DFT results

a (100)-oriented Cu5Pd7 surface in C2/m (3.6 Å thick film) was studied in vdW-DF-cx (remark: doubtful), where its density of states within about 0.2 eV of the Fermi level equals 1.225 states/eV per atom.

Within DFT-PBEsol, Al2Ag3LiSr2Se8 in P2 is found to have a mean distance from Ag to its 5 nearest neighbours of 2.804 Å and a mean distance from Li to its 5 nearest neighbours of 2.819 Å.

Within DFT-PBEsol, Ni2Pt2CoFe3 in Pmmm is found to have a density of states within about 0.4 eV of the Fermi level of 0.897 states/eV per atom, a spin polarisation near the Fermi level of -31.62 % and a largest spin moment on one atom of 2.850 μB.

GaPd2LaMg in I-4m2 was studied in SG4, where its density of states within about 0.4 eV of the Fermi level equals 0.584 states/eV per atom.